Calculated properties

the reactant-side complex (gas-phase oxidative addition, Ru(CH2CHCHCH2)(CO)2 + CH3CH2I → Ru(CH2CHCHCH2)(C2H5)I(CO)2) (singlet) was studied in r²SCAN-D4//ωB97X-D3(BJ) (remark: not checked against measurements), where its ΔH_298 with respect to the isolated reactants equals -83.9 kJ mol⁻¹.
Within DD-r²SCAN, C on O's site next to interstitial H in HfZrO4 (Pc) (on the O site with 2 Hf + 1 Zr neighbours at a mean 2.11 Å, net spin 1 μB at charge 0 and 0 μB at charge -1, in a metastable form at charge -1) (remark: one charge is never the lowest (negative U); the host also self-traps holes; such barriers missed their lab check, and real ones can be far lower) is found to have a non-radiative hole-capture barrier by Marcus theory, starting from charge state -1 of 0.94 eV.
Within DFT (r2SCAN), Ni2Al3 (P-3m1, No. 164) (D513 structure, in tension along [0001], other stresses relaxed) is found to have an E_strain at tensile strain ε = 1% of 1.2 meV per atom, an E_strain at tensile strain ε = 2.5% of 7.2 meV per atom, an E_strain at tensile strain ε = 5% of 26.4 meV per atom, an E_strain at tensile strain ε = 7.5% of 54.8 meV per atom, an E_strain at tensile strain ε = 10% of 90.1 meV per atom and an E_strain at tensile strain ε = 12.5% of 130.4 meV per atom.
gaseous SbH2Me (name: dihydrido(methyl)antimony) was studied in binary-encounter-Bethe (BEB) theory on G0W0 levels//ωB97X-D3(BJ) (remark: this method missed its lab check), where its peak total electron-impact ionisation cross-section equals 9.13 Å².
A fluorine–silicon defect pair (F_i–Si_Ga) in InGaZnO4 (P2/m, No. 10) (with its cations ordered, net spin 1 μB at charge +1 and 0 μB at charge 0, in a metastable form at charge 0) was studied in DD-r²SCAN + one-dimensional multiphonon theory with HSE06 coupling (remark: the same atoms are lower as another defect; one vibration describes it poorly; the carrier changes its orbital on the way; from an extrapolated curve; near or past the s-wave limit, so it only shows fast capture; such values missed their lab check badly, and real capture can be far faster), where its σ_p(T = 300 K) for direct multiphonon capture of a hole at a defect of charge 0 equals 4e-14 cm².
gaseous SbOCl (name: chlorooxoantimony) was studied in binary-encounter-Bethe (BEB) theory on Hartree-Fock orbitals with an ωB97M-V threshold (remark: this method missed its lab check), where its peak total electron-impact ionisation cross-section equals 8.46 Å².
Within harmonic transition-state theory on r²SCAN+rVV10//rev-vdW-DF2, the reaction Mo(PhMe)2* → Mo(PhMe)* + PhMe* on Mo(110) precovered with 9.1 H per nm² (1.75 nm² cell) (remark: the same calculation in rev-vdW-DF2 missed its lab check on clean surfaces' barriers; the path may rise further; any barrier to entering the layer is left out; only an estimate, as no saddle converged; may be too fast, as any rise to the separated fragments isn't counted) is found to have a log10 of the reactive sticking coefficient at 300 °C, neglecting site blocking by the layer of 0.0.
Within r²SCAN+rVV10, an isolated Cl adatom on the bare ZrN(100) surface (remark: this method missed its lab check on barriers; the program warned about an electronic state) is found to have a ΔE_hop, easy direction of 0.189 eV.